DFT results

- gas-phase dissociative ionization e⁻ + CuCp → Cu⁺ + Cp + 2 e⁻: r2SCAN-D4//ωB97X-D3(BJ) (remark: not checked against measurements) thermochemical threshold energy at 0 K 10.49 eV
- H⁺ fragment ion production via e⁻ + ZnH(OH) → Zn(OH) + H⁺ + 2e⁻ in the gas phase: CCSD(T)//ωB97X-D3(BJ) (remark: not checked against measurements) thermochemical threshold energy at 0 K 17.09 eV
- clean anatase TiO$_{2}$(101), ligand transfer O* + Hacac → O-H* + acac*, which hands acac to a top Ti atom (originally bonded to 5 O), 1.55 nm² cell: r2SCAN+rVV10 zero-point correction to the activation barrier (from the adsorbed state) -0.14 eV, zero-point correction to the transition-state energy (relative to the separated reactants) -0.13 eV, zero-point correction to the adsorption energy before reaction 0 eV, zero-point correction to the reaction energy (from the separated reactants to the product) -0.02 eV
- beta-Si$_{3}$N$_{4}$, silicon vacancy paired with germanium substituting for silicon (V$_\text{Si}$–Ge$_\text{Si}$), charge -1, spin 1/2, about C1 symmetry, nucleus: N with 2 Si at 1.69 Å, with the most spin: r2SCAN on HSE06 geometries quadrupole coupling eQVzz/h of ¹⁴N 5.06 MHz, net spin on the atom (in its Voronoi cell) 0.744 electrons
- the second transition state in the aqueous cleavage of the Si-O bond of Si(OH)F2-OSiH3 (a cluster model of SiO2) by water (helped by ethylenediamine), 3 further explicit waters, etchant at 1 mol/L, associative path; at this point: Si-O breaks: ωB97M-V/SMD//B3LYP-D4 Si-O Wiberg bond order (bond to the leaving group) 0.23, intrinsic atomic orbital charge on the central Si 1.94 e, intrinsic atomic orbital charge on the leaving O -1.05 e
- Ti$_{3}$AlC(001)–amorphous HfO$_{2}$–Ti$_{3}$AlC(001) junction, mean line of the regular Al atoms inside the electrode in a stack: PBEsol ΔSCF on r2SCAN geometries (remark: one small model of the interface) core-level Al 2p binding energy (from the Fermi level, calibrated to one measured line) 72.46 eV
- H-covered Ni(110) at a coverage of 8.8 H atoms/nm², starting from the clean surface, 0.68 nm² cell: r2SCAN+rVV10 (remark: its electronic state is in doubt) mean Bader charge before the modification (surface Ni bonded to 1 H of the added atoms) -0.01 e, mean Bader charge after the modification (surface Ni bonded to 1 H of the added atoms) 0.10 e, mean length of the intact back bonds to Ni before the modification (surface Ni bonded to 1 H of the added atoms) 2.434 Å, mean length of the intact back bonds to Ni after the modification (surface Ni bonded to 1 H of the added atoms) 2.437 Å
- WSe$_{2}$ (P6$_{3}$/mmc), 2H polytype: r2SCAN+rVV10 lattice constant a 3.301 Å, lattice constant c 13.171 Å
- clean Si-Co-Si trilayer-terminated CoSi$_{2}$(111), C atom (bonded to O and 2 C, and to Co of the surface) of intact adsorbed acetylacetone (enol), coverage 0.91 per nm²: r2SCAN+rVV10 bond length C-O 1.48 Å, shortest bond length C-C 1.51 Å, longest bond length C-C 1.52 Å, bond length C-Co (to the surface) 2.08 Å, height above the adsorbate-free surface's top heavy atom 1.5 Å
- decomposition of chemisorbed or physisorbed HfNBr$_{2}$ to surface-bound HfNBr and Br on Hf/N-terminated HfN(100): r2SCAN+rVV10//rev-vdW-DF2 (remark: this method puts whole depositions too far uphill; the program warned about an electronic state) reaction energy (each species adsorbed separately) 0.28 eV
- (101)-oriented α-cristobalite SiO$_{2}$ with a single-silanol surface concentration of 4.9 × 10¹⁴ cm⁻², Hf atom (in C6H20Hf2N3O3; bonded to 3 O, and to 2 O of the surface) of the adsorbed product of the step Hf-O-H* + Hf(NMe2)4 → Hf-O-Hf(NMe2)3* + HNMe2 (earlier: HfCl4 binds at O-H and loses Cl as HCl, then H2O replaces the grafted group's Cl with OH, releasing HCl (three times)), coverage 0.61 per nm²: r2SCAN ΔSCF on r2SCAN+rVV10 geometries (remark: not checked against measurements; the product may have lower forms; less sure for a transition metal in a compound) initial-state part of the Hf 4f7/2 shift (relative to Hf bonded to 4 N in gaseous Hf(NMe2)4) 2.27 eV
- CsCl-type LiAg: LAK (remark: not checked against measurements) Fermi surface area summed over both spins 32.1 Å⁻², mean Fermi velocity 11.9 ×10⁵ m/s, density of states at the Fermi level 0.282 states/(eV atom)
- monoclinic HfO$_{2}$, chromium substituting for hafnium (Cr$_\text{Hf}$), net spin 3 μB at charge -1 and 4 μB at charge -2: DD-r2SCAN (remark: one vibration describes it poorly; such values missed their lab check) Huang Rhys factor (charge -1, from the geometry of charge -2) 59, effective phonon energy (charge -1, along the -1/-2 configuration coordinate) 34 meV, Huang Rhys factor (charge -2, from the geometry of charge -1) 56, effective phonon energy (charge -2, along the -1/-2 configuration coordinate) 21 meV
- an isolated pair of neutral Fe and Re atoms, lowest electronic state found, classical scattering by the repulsive part of the potential, by centre-of-mass energy: scalar-relativistic r2SCAN (remark: not checked against measurements) momentum-transfer cross section (at 100 eV) 3.88 Å², momentum-transfer cross section (at 300 eV) 2.60 Å², momentum-transfer cross section (at 1000 eV) 1.54 Å², momentum-transfer cross section (at 3000 eV) 0.861 Å²
- amorphous-phase InGaZnO$_{4}$, In atom (bonded to 6 O; 3.67 Å from the defect) at interstitial H (charge -1; as H on metal; nearest metals In at 1.9 Å, Zn at 2.1 Å, Ga at 2.1 Å, Zn at 2.3 Å and In at 3.1 Å): LAK on r2SCAN geometries (remark: such values missed their lab check, which had only other elements; a learned potential made the glass; usually not the lowest form at this charge) quadrupole coupling C_Q of ¹¹⁵In -237 MHz
- wurtzite AlN (P63mc), interstitial H next to interstitial N, charge -1, spin 1/2, about Cs symmetry, nucleus: Al with 5 N at 1.93 to 2.00 Å, 1.93 Å from the atom with the most spin: PBEsol on HSE06 geometries (remark: this charge is never the stable one; the isotropic part lacks core polarization) isotropic ²⁷Al hyperfine coupling a 2.49 MHz, axial ²⁷Al hyperfine coupling b (A∥ = a + 2b) 4.86 MHz